Task: estimate the r2SCAN+U result for Eu2UF8 (#139).
Answer: ε_2^inter(3 eV) 0.09 and ε_2^inter(5 eV) 0.44

Task: estimate the HSE06 result for CuMn(PO4)2 (#11).
Answer: calculated minimum vertical gap between the valence and conduction bands 0.51 eV